* Ge4SeS3 (space group Pm): rVV10 volume per atom 22.6 Å³ per atom
* Co2NbHf3 (space group P4/mmm, tetragonal): SevenNet-0 (machine-learned potential) (remark: doubtful: it relaxed to a cell whose proportions differ from the given one's by over 8%) volume per atom 17.2 Å³ per atom
* Zr4FeNiAs2 (space group Pm): r2SCAN volume per atom 17.7 Å³ per atom
* VTiGe (space group Pnma, orthorhombic): PBEsol volume per atom 14.6 Å³ per atom
* Y2Cu2GeSn (space group P3m1): r2SCAN volume per atom 20.2 Å³ per atom
* SnW3 (space group Pm-3n, cubic): r2SCAN volume per atom 16.8 Å³ per atom
* SnInYBr6 (space group P312, trigonal): r2SCAN volume per atom 37.7 Å³ per atom
* Ag2ZnIn2S5 (space group Cm): r2SCAN volume per atom 23.4 Å³ per atom
* Ag6La2Ca (space group P6/mmm, hexagonal): r2SCAN volume per atom 24.5 Å³ per atom
* Zn2CaSi2 (space group I4/mmm, tetragonal): r2SCAN+D3(BJ)-ATM volume per atom 17.6 Å³ per atom
* PtV2Mn3C2 (space group Cm, monoclinic): r2SCAN+rVV10 (remark: doubtful) volume per atom 11.1 Å³ per atom
* ordered Cd0.25Zn0.75Se0.75Te0.25 (space group R3m, rhombohedral): Stillinger-Weber (force field) volume per atom 25.4 Å³ per atom